DFT results

crystal	space group	theory	remark	lowest plasmon resonance energy (max-conductivity or avg. polarization) [eV]
In₃Si₂₃	Pm3̄n	r²SCAN, for the best-conducting or the mean polarisation	above a zero of ε1 at 1.05 eV that is too damped to count	15.54